Calculated properties

When LiMgF3 (R3c) is calculated with PBE0, the calculated band gap is 10.8 eV.

We ran hybrid DFT (HSE06) on LiInF4 (Pbcn) and found that its calculated band gap is 6.6 eV.